With DFT (PBEsol), we obtain for ordered AgBTe₀.₅SSe₀.₅ in C2 (+1.2% biaxial strain in the (001) plane) a static k value of 12.6.
With DFT (PBEsol), we obtain for MgCd₂S₃ in P3̄m1 (+3% biaxial strain in the (0001) plane) a static k value of 30.2.
With DFT (PBEsol), we obtain for MgSnN₂ in I4̄2d (remark: doubtful) a static k value of 10.5.
With DFT (r2SCAN), we obtain for KGa₂F₇ in Cmmm (on the lattice of KSc2F7) a static k value of 50.2.
Calculations on ordered Li₂SnSe₁.₅S₀.₅Te in P1 with DFT (PBEsol) yield a static k value of 9.4.
Calculations on LaIrH₆ in R3̄m (+2.4% biaxial strain in the (11-20) plane, other dimensions held) with DFT (PBEsol) yield a static k value of 34.1.
Calculations on PbTiO3 in P21/m (-1.5% biaxial strain in the (100) plane) with DFT (r2SCAN) yield a static k value of 25.0. When unstrained PbTiO3 (phase not stated) is measured, the static permittivity is 200 (approximate, ceramic with PbTiO3 main phase).
Calculations on Mg₃Zn₄O₇ in R3m (+3% biaxial strain in the (0001) plane, other dimensions held) with DFT (r2SCAN) yield a static k value of 8.3.
With DFT (r2SCAN), we obtain for La₂SeSPo in Cm a static k value of 16.3.
Calculations on Li3MoO3F3 in R3 with DFT (PBEsol) yield a static k value of 10.5.
With DFT (PBEsol), we obtain for Sr₂GeTe₂F₂ in P4̄m2 a static k value of 15.1.
With DFT (r2SCAN), we obtain for Zn₃TeS₂ in I2₁2₁2₁ (+3% biaxial strain in the (001) plane, other dimensions held) a static k value of 18.5.
Calculations on CsHS in R3m with DFT (PBEsol) yield a static k value of 6.9.
With DFT (PBEsol), we obtain for Na₂MgSiTe₄ in I4̄ a static k value of 13.6.
Calculations on ordered Mg₀.₇₅Cd₀.₂₅O in Pmmm (+1.5% uniaxial strain along [100]) with DFT (PBEsol) yield a static k value of 18.2.
With DFT (PBEsol), we obtain for Cs3KRb2Au3Br3 in Cm (on the lattice of Cs3KRb2Au3Cl3) a static k value of 5.7.